Simulation summary

[r2SCAN+rVV10] monoclinic Na2TlIrCl8 (sodium thallium iridium chloride) (space group P2/m, No. 10), Ir-193 Moessbauer spectrometry: iridium quadrupole splitting Δ = -2.76 mm/s, iridium electric field gradient (Vzz) = -17.9 ×10²¹ V/m², EFG asymmetry (Ir) = 0.08
[r2SCAN] hexagonal intermetallic Zr2PdPtAl2 (space group P-6m2, No. 187): platinum electric field gradient (Vzz) = 22.7 ×10²¹ V/m², EFG asymmetry (Pt) = 0.00
[GW (G₀W₀@HSE06)] tetragonal SrZnSbF (space group P4/nmm, No. 129): computed bandgap energy = 1.01 eV
[r2SCAN+rVV10] Nb3Si(100) [P4_2/n]/LaNi2(100) [Fd-3m] (remark: the work of separation missed its lab check): work function difference (Nb3Si minus LaNi2) = 1.07 eV
[r2SCAN with HSE06 band edges] cubic K2LiGaF6 (potassium lithium gallium fluoride) (space group Fm-3m, No. 225), native Ga interstitial, at the chemical potential limit most favorable to the defect (remark: further charges may be stable): energy of defect formation with the Fermi level at the gap centre = 1.53 eV
[r2SCAN+SOC] hexagonal LiBaP (lithium barium phosphide) (space group P6_3/mmc, No. 194): a-axis Seebeck coefficient αa (undoped, T = 600 K) = -341 μV K⁻¹, Sc (undoped, 600 K) = -83 μV K⁻¹
[r2SCAN+SOC] rhombohedral intermetallic Mn4Co3 (space group R-3, No. 148): μ_orb of Co (spins ∥ c) = 0.038 μ_B, Co orbital moment for magnetization along the a axis = 0.037 μ_B
[r2SCAN+SOC] tetragonal intermetallic Ti3MnPd12 (space group P4/mmm, No. 123): μ_orb of Mn (spins ∥ c) = 0.013 μ_B, Mn orbital moment for magnetization along the a axis = 0.013 μ_B
[r2SCAN] tetragonal intermetallic Ti8PtCu3 (space group P4/mmm, No. 123): platinum electric field gradient (Vzz) = -7.97 ×10²¹ V/m², EFG asymmetry (Pt) = 0.00
[r2SCAN+SOC] orthorhombic VIr: μ_orb of V (spins ∥ c) = 0.010 μ_B, μ_orb of V (spins ∥ b) = 0.011 μ_B
[r2SCAN] ullmannite-type BiIrSe: magnitude of the Ir quadrupole coupling constant = 91.5 MHz, max. NQR freq. (Ir) = 45.8 MHz
[r2SCAN] orthorhombic intermetallic Sm11Ni4In9 (space group Cmmm, No. 65): ΔHf = -0.60 eV per atom
[r2SCAN] orthorhombic Al5As2PSe3 (space group Pmm2, No. 25): one-dimensional rms displacement of Al atoms at 298 K = 0.095 angstrom, one-dimensional rms displacement of As atoms at 298 K = 0.088 angstrom, one-dimensional rms displacement of P atoms at 298 K = 0.087 angstrom, one-dimensional rms displacement of Se atoms at 298 K = 0.103 angstrom
[r2SCAN] beta-Cu2V2O7 (space group C2/c, No. 15): one-dimensional rms displacement of Cu atoms at 298 K = 0.092 angstrom, one-dimensional rms displacement of V atoms at 298 K = 0.083 angstrom, one-dimensional rms displacement of O atoms at 298 K = 0.119 angstrom
[r2SCAN] orthorhombic intermetallic Ca3Au2Sn3 (space group Cmcm, No. 63): gold electric field gradient (Vzz) = 17.3 ×10²¹ V/m², EFG asymmetry (Au) = 0.27, magnitude of the Au quadrupole coupling constant = 229 MHz, max. NQR freq. (Au) = 116 MHz
[r2SCAN] Sn deposited on InGaAs2(001): interfacial energy per unit area (γ_int) = 0.46 J/m2
[r2SCAN] orthorhombic Fe2Pt5Ge (iron platinum germanide) (space group Pbam, No. 55): EFG asymmetry (Fe) = 0.04
[r2SCAN] rhombohedral intermetallic Sr6NiAu2 (space group R-3, No. 148), Au-197 Moessbauer spectrometry: gold quadrupole splitting Δ = -0.25 mm/s, gold electric field gradient (Vzz) = -2.39 ×10²¹ V/m², EFG asymmetry (Au) = 0.00
[r2SCAN] γ-Li3PS4: effective mass of the hole polaron = 2.5 mₑ
[r2SCAN+SOC] tetragonal Ba8Bi4OF2 (space group I4/mmm, No. 139) (remark: The undoped crystal's own electrons and holes change the coefficient by 10 μV/K or more up to 10¹⁹ per cm³ at 300 K, up to 10¹⁹ at 600 K and up to 10²⁰ at 900 K, and the second set's often at heavier doping and lower temperature too. Those values hang on the gap, and on giving electrons and holes the same relaxation time. r2SCAN usually makes a gap too narrow. HSE06 gives these bands a gap of 0.38 eV): Sc (undoped, 300 K) = 169 μV K⁻¹, Sc (undoped, 600 K) = 138 μV K⁻¹, Sc (undoped, 900 K) = 134 μV K⁻¹
[HSE06+SOC] monoclinic AuSb2S2 (space group P2_1/m, No. 11): intrinsic thermopower along the third most conductive direction at room temperature = -2 μV K⁻¹, intrinsic thermopower along the third most conductive direction at 600 K = -1 μV K⁻¹, intrinsic thermopower along the third most conductive direction at 900 K = 1 μV K⁻¹
[HSE06+SOC] orthorhombic LaS2 (lanthanum sulfide) (space group Pnma, No. 62): intrinsic σ/τ along the a axis at 600 K = 3.3e-05 ×10¹⁸ per Ω m s, intrinsic b-axis conductivity per unit relaxation time (σb/τ) at T = 600 K = 1.2e-05 ×10¹⁸ per Ω m s, intrinsic c-axis conductivity per unit relaxation time (σc/τ) at T = 600 K = 2.6e-05 ×10¹⁸ per Ω m s
[HSE06] beta-Ga2O3 (space group C2/m), vacancy of O next to a vacancy of O (remark: v_O–v_O(+4) is lower with its parts further apart): transition level (4+/2+) above Ev = 1.97 eV, transition level (4+/2+) below Ec = 2.23 eV
[r2SCAN+rVV10] P-43m Cu3TaSe4(100) on P4/nmm SnO(001): separation work = 0.50 J/m2